Calculated properties

Ir(111) + 3.9 N/nm² (adsorbed on the bare surface), reaction 1/2 N2(g) → N(surface), 0.76 nm² cell; rev-vdW-DF2//r2SCAN+rVV10 (remark: r2SCAN+rVV10 missed its lab check); coverage-averaged reaction energy, 0 → this coverage -0.16 eV; coverage-averaged reaction energy, 1.3 nm⁻² → this coverage -0.10 eV
the reaction RhI3* → RhI2* + I* on Al/Rh-terminated RhAl(110); harmonic transition-state theory on RPBE//rev-vdW-DF2; log₁₀ of the forward rate constant k_f (s⁻¹) at 200 °C 11.6; log₁₀ of the forward rate constant k_f (s⁻¹) at 300 °C 11.7; log₁₀ of the forward rate constant k_f (s⁻¹) at 400 °C 11.8; log10 of the site-normalized backward rate constant in s⁻¹ at unit coverages, 300 °C 8.7; log10 γ at 300 °C, γ = reaction probability per gas-surface collision 0.0
wurtzite Al₀.₇₅Sc₀.₂₅N doped with 12.5% Gd on the cation sites, stress-free, one quasi-random Al30Sc12Gd6N48 cell; DFT-HSE06; static relative permittivity ε_r normal to c at constant strain 9.97; static relative permittivity ε_r along c at constant strain 14.11
diamond cubic Si (space group Fd3̄m), germanium–zinc defect pair (Ge_Si–Zn_Si), charge -1, spin 1/2, about Cs symmetry, nucleus: Si with 4 Si at 2.35 to 2.36 Å, 5.95 Å from the atom with the most spin, mean of 2 alike; r2SCAN on HSE06 geometries (remark: sensitive to the k-mesh); Voronoi atomic spin population ρ 0.029 electrons